First-principles data

Sr2RhH6 in No. 225 | linear response in r2SCAN | total EPC strength 0.20
HfTaC2 in R-3m | linear response in r2SCAN | total EPC strength 0.58
Zr4Ni4Pb3Bi in P-43m | linear response in PBEsol | total EPC strength 0.14
AlB2-type BaGa2 | linear response in PBEsol | total EPC strength 0.66
SrCoSn3 in No. 107 | linear response in PBEsol | total EPC strength 0.31
Ba2Nb5O9 in No. 123 | linear response in r2SCAN | total EPC strength 0.21
ThBiSb in No. 139 | linear response in PBEsol | total EPC strength 0.25
Ni3S2 in R32 | linear response in PBEsol | total EPC strength 0.14
CaYRu4Si4 in No. 123 | linear response in PBEsol | total EPC strength 0.33
Ti3Mo2In in No. 123 | linear response in PBEsol | total EPC strength 0.60
TiSiPo in No. 129 | linear response in PBEsol | total EPC strength 0.21
ScRhH in No. 123 | linear response in PBEsol | total EPC strength 0.24
CuIn in No. 191 | linear response in r2SCAN | total EPC strength 0.33
Nb12SnGe3 in Fm-3 | linear response in r2SCAN | total EPC strength 1.70
RhBe3 in No. 164 | linear response in r2SCAN | total EPC strength 0.53
Ag3O in No. 162 | linear response in PBEsol | total EPC strength 0.17
NbAs2S2 in No. 160 | linear response in PBEsol | total EPC strength 0.72
Y4CuS3 in No. 139 | linear response in PBEsol | total EPC strength 0.39
BaNi2Si in No. 59 | linear response in PBEsol | total EPC strength 0.26
BaInGe in P3m1 | linear response in PBEsol | total EPC strength 0.71
YPt5P in No. 123 | linear response in PBEsol | total EPC strength 0.19
PtTe2 in No. 164 | linear response in PBEsol | total EPC strength 0.33
RaAg2 in P6/mmm | linear response in PBEsol | total EPC strength 0.21
TiBe2B2 in No. 164 | linear response in r2SCAN | total EPC strength 0.58
TlPb3Se4 in No. 221 | linear response in PBEsol | total EPC strength 1.46
Hg6In5 in No. 123 | linear response in PBEsol | total EPC strength 2.10
Sn6As2P3S in No. 65 | linear response in r2SCAN | total EPC strength 0.84
Sc2OsIn in No. 225 | linear response in PBEsol | total EPC strength 0.36
LiPt2Ga in No. 139 | linear response in PBEsol | total EPC strength 0.17
YPd2Si2 in No. 139 | linear response in r2SCAN | total EPC strength 0.38
CsCl-type LuCu | linear response in PBEsol | total EPC strength 0.30
LiPtTe in F-43m | linear response in PBEsol | total EPC strength 0.62